Task: estimate the optB88-vdW//r²SCAN+rVV10 result for the reaction O-H* + SiHCl3 → O-SiCl3* + H2 on a-SiO2 with a surface OH coverage of 4.1 per nm² (supercell area of 1.45 nm²) (remark: not checked against measurements; one patch of a glass that a learned potential made; the slab has a lower form).
Answer: final-state energy with products adsorbed, relative to reactants at infinite separation -1.24 eV, energy of the separated products relative to the separated reactants -1.16 eV and by-product desorption energy 0.07 eV